Computed values

formula; system; theory; remark; peak total electron-impact ionization cross section [Å²]
gaseous BH2(vinyl); name: vinylborane; binary-encounter-Bethe (BEB) theory on G0W0 levels//ωB97X-D3(BJ); this method missed its lab check; 7.87
gaseous In(tBu)3; name: tris(tert-butyl)indium; binary-encounter-Bethe (BEB) theory on Hartree-Fock orbitals with an ωB97M-V threshold; this method missed its lab check; 36.8
gaseous SiEtF; name: ethylfluorosilicon; binary-encounter-Bethe (BEB) theory on G0W0 levels//ωB97X-D3(BJ); this method missed its lab check; 10.3
gaseous SeH; name: selenium monohydride; binary-encounter-Bethe (BEB) theory on G0W0 levels//ωB97X-D3(BJ); this method missed its lab check; 4.94